First-principles data

| formula | space group | case | theory | remark | result | expt. |
|---|---|---|---|---|---|---|
| Y3FeZn2 | P4/mmm | - | r²SCAN | - | DOS within ~0.2 eV of E_F 1.005 states/eV per atom; spin polarization near E_F -47.76 %; C11 58.86 GPa; C12 85.30 GPa; C13 48.32 GPa; C33 94.67 GPa | - |
| Ba₃Mn₂O₅ | Immm | using the Ba₃Cu₂O₅ cell parameters | PBEsol | - | DOS within ~0.2 eV of E_F 0.178 states/eV per atom; spin polarization near E_F -7.95 %; maximum site-projected spin moment 2.963 μ_B | - |
| Y₂Pt₂Zn | Immm | - | HSE03 | - | DOS within ~0.2 eV of E_F 0.557 states/eV per atom | - |
| L21 MnPd₂In | - | ε_biax = +0.75% in the (001) plane | WC | - | DOS within ~0.2 eV of E_F 0.484 states/eV per atom; avg. Fermi velocity v_F 6.993 10⁵ m/s; spin polarization near E_F -22.32 %; maximum site-projected spin moment 3.971 μ_B | unstrained MnPd2In (cubic, Fm-3m): ordered moment 4.3 μB (for Mn, 4.2 K) |
| YZr₅Al₄ | P4/mmm | - | LDA | doubtful: the average over energy may be far from the value at the Fermi level itself, and can even change the other way | DOS within ~0.2 eV of E_F 0.915 states/eV per atom | - |
| V3Mo2 | R-3m | - | r²SCAN | - | DOS within ~0.2 eV of E_F 0.814 states/eV per atom; intraband plasma frequency ω_p (isotropic average) 5.509 eV; Drude ħω_p (c-axis component) 5.655 eV; product of resistivity and electron mean free path, averaged over directions 8.109 10⁻¹⁶ Ω m²; product of resistivity and electron mean free path in the ab plane 7.829 10⁻¹⁶ Ω m²; ρλ product along [001] 8.735 10⁻¹⁶ Ω m² | - |
| PtPd₃ | R3̄m | - | HSE12s | - | DOS within ~0.2 eV of E_F 1.320 states/eV per atom; avg. Fermi velocity v_F 3.828 10⁵ m/s | - |
| Ti₄Fe | I4/m | - | r²SCAN | - | DOS within ~0.2 eV of E_F 1.213 states/eV per atom | - |